Computed values

β-Si3N4 in P63/m, C on N's site next to C on Si's site, charge +1, on the N site with 3 Si at 1.73 Å / r2SCAN / Bader charge of one Si atom 2.6 Å from the defect center: 3.06 e / Bader charge of one N atom 3.0 Å from the defect center: -2.32 e / average partial charge from Bader analysis of 2 silicon atoms 3.2 Å away from the defect center: 3.07 e / Bader charge of one N atom 3.2 Å from the defect center: -2.31 e / Bader charge of one Si atom 3.4 Å from the defect center: 3.08 e / Bader charge of one N atom 3.5 Å from the defect center: -2.31 e
In-Ga-O in the amorphous phase (In:Ga at. ratio 1:5), O atom (neighbours Ga at 1.85 Å (which has 4 O), Ga at 1.92 Å (5 O), Ga at 1.98 Å (5 O)), quenched, defect-free, sample ID 1 / r2SCAN (remark: not checked against measurements; a learned potential made the glass) / initial-state O 1s core-level binding energy shift relative to the O average in the defect-free film: -0.16 eV
layered hexagonal (held flat) AlN with Be on 16.7% of the cation sites and Hf on 16.7% of the cation sites, stress-free, one quasi-random Al32Be8Hf8N48 cell / LDA (remark: not checked against measurements) / ΔE vs. wurtzite (B4): 131.1 meV per formula unit
OH adsorbed on a bare AlN(10$\bar{1}$0) slab, molecular adsorption, coverage 1.08 nm⁻² / r²SCAN+rVV10 (remark: not checked against measurements) / E$_{ads}$ (negative for stable adsorption): -3.53 eV
SiO$_{2}$(101) surface (α-cristobalite) bearing 4.9 OH/nm² as single silanols, reaction O-MoCl4* + HCOOH → O-MoCl3(O2CH)* + HCl (co-reactant's ligand exchange; following O-H* + MoCl5 → O-MoCl4* + HCl; the grafted Mo is bonded to one O of the surface), 1.63 nm² supercell / transition-state theory on HSE06-D3(BJ)//r²SCAN+rVV10 with a CCSD(T) cluster correction (remark: r2SCAN+rVV10 missed its lab check on barriers; a lower path may exist) / log10(rate/s⁻¹) per free site from the gas at 1 Torr, 100 °C: 1.5 / log10(rate/s⁻¹) per free site from the gas at 1 Torr, 200 °C: 1.4 / log10(rate/s⁻¹) per free site from the gas at 1 Torr, 300 °C: 1.4 / log10(rate/s⁻¹) per free site from the gas at 1 Torr, 400 °C: 1.5 / log10 of the surface reaction rate constant in s⁻¹, starting from the adsorbed state, at 100 °C: 2.8 / log10 of the surface reaction rate constant in s⁻¹, starting from the adsorbed state, at 200 °C: 5.0
a-BN with sp² hybridization, one Xe atom, most stable site in a single supercell, center 2.71 Å from the nearest unperturbed host atom, shortest guest–host distance d(Xe–N) = 3.07 Å / rev-vdW-DF2 on r²SCAN+rVV10 geometries (remark: not checked against measurements; the glass is a bond-switching model) / insertion energy (from the gas phase, negative when bound): 0.80 eV
CH$_{2}$CCHC* + O* -> CHCCHC* + OH* on Ir (111) / optB88-vdW//rev-vdW-DF2 (remark: not checked against measurements) / reaction energy relative to isolated adsorbed species, without coadsorbate interactions: 0.52 eV
CH$_{4}$* on Si-terminated Mo$_{5}$Si$_{3}$(110) / optB88-vdW//rev-vdW-DF2 (remark: the same calculation in rev-vdW-DF2 missed its lab check on binding energies) / G$_{ads}$ (harmonic), 10 Pa, 200 °C: 0.60 eV / G$_{ads}$ (harmonic), 10 Pa, 300 °C: 0.75 eV / G$_{ads}$ (harmonic), 10 Pa, 400 °C: 0.90 eV
benzotriazole adsorbed on TiN(111), with a full layer of O in the places of the next N, and H on one O in three, molecular adsorption, coverage 1.08 nm⁻² / r²SCAN+rVV10 (remark: an idealized termination) / smallest H-acceptor separation among adsorbate-donated N-H···O hydrogen bonds: 1.78 Å / largest N-H bond length change, adsorbed minus free molecule: 0.024 Å
Pt in Fm$\bar{3}$m, no. 225, diffusion of interstitial O, at 1 bar O$_{2}$, assuming a dilute solution and no compound formation / r²SCAN + harmonic transition-state theory (remark: this method missed its lab check on diffusivities; run without spin, though r2SCAN would give the crystal moments) / base-10 logarithm of the permeability in atoms per meter per second at 100 °C: -24.0 / base-10 logarithm of the permeability in atoms per meter per second at 400 °C: -5.1 / base-10 logarithm of the permeability in atoms per meter per second at 800 °C: 3.7
amorphous InGaZnO4 of low density (5.24 g/cm³), O atom (bonded to 1 In and 2 Zn at 1.80 to 2.12 Å), defect-free, quenched sample 6 / HSE06 on r²SCAN geometries (remark: such values missed their lab check; a learned potential made the glass; the sign means little, as η is near 1) / C_Q (e²qQ/h) of ¹⁷O: 2.73 MHz
W(110) (clean surface), reaction Hf(OtBu)4 → C16H35HfO4* + H* (by C-H scission; Hf(OtBu)4 = tetrakis(tert-butoxo)hafnium) at a full inhibitor layer of (dimethylamino)trimethylsilane (bound by SiMe3(NMe2) → SiC5H14N* + ½ H2; 2.0 per nm²), lateral cell area 1.48 nm², under 10 Pa of gas / transition-state theory on r²SCAN+rVV10 (remark: not checked against measurements; assumes that the H is carried off; with estimated vibrations) / log10 of net reaction events per site per second at 150 °C, disregarding competing reactions: -16.5 / log10 of net reaction events per site per second at 250 °C, disregarding competing reactions: -14.8 / log10 of net reaction events per site per second at 350 °C, disregarding competing reactions: -13.6
Ru in P63/mmc, Sb on Ru's site at the coherent twin boundary on (10-11) / r2SCAN (remark: not checked against measurements) / segregation energy at the smaller site in the fault plane (negative = bound): -0.327 eV
short-circuited Pt(111)/Hf$_{0.5}$Zr$_{0.5}$O$_{2}$(111)/Pt(111) capacitor with the film in the ferroelectric Pca2_1 phase, 6 cation planes thick, ordered alloy, fcc Pt strained to fit the film, abrupt single-domain model, polarization counted from cubic fluorite, polarized from bottom to top, with one O vacancy in the outermost layer at the top interface, one per 45 Å², neutral cell / LDA on r²SCAN+rVV10 geometries (remark: not checked against measurements; an electrode reconstructed) / E$_{f}$(vacancy) (vs. O$_{2}$ at 0 K, uncorrected): 3.02 eV
a-Al$_{2}$O$_{3}$ (F coverage: 7.2 nm⁻²), reaction aniline → NHPh* + H* (by N-H scission), lateral cell area 1.11 nm², under 10 Pa of gas / transition-state theory on HSE06-D3(BJ)//r²SCAN+rVV10 (remark: r2SCAN+rVV10 missed its lab check on sticking probabilities; includes a rearrangement of the surface; one patch of a glass that a learned potential made; the slab has a lower form; with estimated vibrations) / log10 of the surface reaction rate constant relative to the adsorbed state, k in s⁻¹, T = 250 °C: -5.0
gaseous 4-MeOC6H4NH2⁺, doublet, cation of: 4-methoxyaniline / ωB97X-D3(BJ) / length of the shortest C-O bond: 1.314 Å / max. C-O bond distance: 1.441 Å
Br adlayer on the Mo(321) surface, supercell area of 1.11 nm² / RPBE//rev-vdW-DF2 / mean formation energy per adsorbate at 8.1 per nm², against Br$_{2}$(g): -2.07 eV / mean formation energy per adsorbate at 9.0 per nm², against Br$_{2}$(g): -1.86 eV / mean formation energy per adsorbate at 10.8 per nm², against Br$_{2}$(g): -1.56 eV
Si(100)-(2×1), with one Cl on each dimer atom, etch step (*Ge)SiCl3 → *GeCl + SiCl2(g) (SiCl2 leaving; once the site has reacted with 2 Cl2; Ge in place of two of the site's Si neighbours), 1.18 nm² cell / rev-vdW-DF2//r²SCAN+rVV10 (remark: not checked against measurements; includes the strain of a crowded layer) / energy of reaction to the adsorbed products, desorption energy not included: 0.76 eV
I⁺ fragment ion production via e⁻ + VI$_{4}$ → VI$_{3}$ + I⁺ + 2e⁻ in the gas phase / PBE0-D3(BJ)//ωB97X-D3(BJ) (remark: not checked against measurements; includes a large, rough spin-orbit shift) / thermodynamic energy threshold E$_{thr}$ at 0 K: 12.15 eV
SOCl$_{2}$ adsorbed on a bare NiAl(110) slab, molecular adsorption, coverage 1.08 nm⁻² / rev-vdW-DF2 (remark: the same calculation in r2SCAN+rVV10 missed its lab check; at best metastable, as a reacted form is lower in r2SCAN+rVV10) / E$_{ads}$ (negative for stable adsorption): -0.36 eV
AsGa in F$\bar{4}$3m, no. 216, PKA on the As sublattice, 14.3 eV PKA bonded to 4 Ga, 144-atom supercell, 0 K, recoil along [0.75 0.4 1], 54° from the direction to a bonded neighbor, impact parameter 1.3 Å relative to the As atom 3.8 Å ahead, single trajectory / HSE06 on r²SCAN geometries (remark: not checked against measurements) / max. PE over trajectory frames (perfect lattice taken as zero): 12.58 eV
cyclo[CH2CH2CH2CHCH] adsorbed on Si/Ti-terminated C54-TiSi2(131) (axes a < b < c) / r²SCAN+rVV10//rev-vdW-DF2 (remark: the same calculation in rev-vdW-DF2 missed its lab check on binding energies) / G$_{ads}$ (harmonic), 10 Pa, 200 °C: -0.01 eV / G$_{ads}$ (harmonic), 10 Pa, 300 °C: 0.27 eV / G$_{ads}$ (harmonic), 10 Pa, 400 °C: 0.55 eV
cubic zinc-blende AlN with 50% of the cations substituted by Lu, relaxed lattice parameters and positions (zero stress), one Al$_{24}$Lu$_{24}$N$_{48}$ SQS, no configurational averaging / r²SCAN+rVV10 / crystal volume per cation-sublattice site: 26.37 Å^3
the gas-phase reaction B(CH2SiMe3)Cl2 → BCl2 + CH2SiMe3 / a collision-limit estimate on ωB97M-V//PBE0-D3(BJ) (remark: not checked against measurements) / log10 of the upper limit to the high-pressure-limit rate constant (s⁻¹) at 200 °C: -30.7 / log10 of the upper limit to the high-pressure-limit rate constant (s⁻¹) at 300 °C: -21.7 / log10 of the upper limit to the high-pressure-limit rate constant (s⁻¹) at 400 °C: -15.5